{"compound": "hexagonal Be2Al", "space_group": "P63/mmc, No. 194", "method": "r²SCAN with the coupling to phonons", "Sommerfeld coefficient γ in r2SCAN [mJ/(mol K²)]": 3.30}